DFT results

ScGe5 in Cmcm, no spin by DFT (r2SCAN) => mass density 6.00 g/cm3, E_coh 4.01 eV atom⁻¹, electronic density of states at the Fermi level N(EF) 0.385 per eV per atom
arsenic(III) sulfide in Pmn2₁, no. 31 by r2SCAN+rVV10 => mass density 3.11 g/cm3, formation energy with respect to competing phases 21 meV/atom, E_coh 3.22 eV atom⁻¹ [measured: As2S3 (phase not stated): density 3.43 g/cm³ (300 K), cohesive energy 3.32 eV per atom (heats of formation)]
AgCaSF in Pccm, no. 49 by r2SCAN+rVV10 => mass density 4.86 g/cm3, E_coh 4.59 eV atom⁻¹
RuBa₂O₃ in Immm, no. 71 by DFT (r2SCAN) => mass density 6.68 g/cm3, formation energy with respect to competing phases 87 meV/atom, E_coh 5.32 eV atom⁻¹
WHf₇Sc₈N₁₆ in R3̄m, no. 166 by DFT (r2SCAN) => mass density 9.23 g/cm3, formation energy with respect to competing phases 37 meV/atom, E_coh 7.04 eV atom⁻¹, electronic density of states at the Fermi level N(EF) 0.18 per eV per atom
W4Mo3As14Te14 in P3 by optB86b-vdW => mass density 6.79 g/cm3
Nb₂Sc₆C₇ in C2, no. 5 by DFT (r2SCAN) => mass density 4.63 g/cm3, formation energy with respect to competing phases 185 meV/atom, E_coh 6.53 eV atom⁻¹, electronic density of states at the Fermi level N(EF) 0.40 per eV per atom
Zn₃Mg₁₇Pr₃Ca₃Li₃ in R3m, no. 160 by DFT (r2SCAN) => mass density 2.77 g/cm3, formation energy with respect to competing phases 38 meV/atom, electronic density of states at the Fermi level N(EF) 0.55 per eV per atom
TiSiTe₄ in Cmc2₁, no. 36 by r2SCAN+rVV10 => mass density 5.86 g/cm3, formation energy with respect to competing phases 46 meV/atom, E_coh 3.68 eV atom⁻¹
NiPb₁₅S₃₂ in C2, no. 5 by hybrid DFT (HSE06) => mass density 6.08 g/cm3, formation energy with respect to competing phases 81 meV/atom
CoCuGa2Ge in P3m1 by DFT (r2SCAN) => mass density 7.86 g/cm3, E_coh 3.71 eV atom⁻¹, electronic density of states at the Fermi level N(EF) 0.251 per eV per atom
Bi2Mg4O9 in P-3c1 by DFT (r2SCAN) => mass density 6.35 g/cm3, formation energy with respect to competing phases -8 meV/atom, E_coh 4.50 eV atom⁻¹
WTeSe in Pnma, no. 62 by r2SCAN+rVV10 => mass density 9.15 g/cm3, formation energy with respect to competing phases 35 meV/atom, E_coh 4.84 eV atom⁻¹
NbAg₃Te₄ in P4̄3m, no. 215 by r2SCAN+rVV10 => mass density 6.04 g/cm3, formation energy with respect to competing phases 5 meV/atom, E_coh 3.52 eV atom⁻¹
SnCu₃ in P3̄m1, no. 164 by r2SCAN+rVV10 => mass density 7.90 g/cm3, E_coh 3.86 eV atom⁻¹, electronic density of states at the Fermi level N(EF) 0.376 per eV per atom [measured: SnCu3 (phase not stated): density 8.9 g/cm³ (298 K)]
double perovskite Sr2AlTaO6 in Fm-3m by DFT (r2SCAN) => mass density 6.74 g/cm3, formation energy with respect to competing phases -55 meV/atom, E_coh 6.59 eV atom⁻¹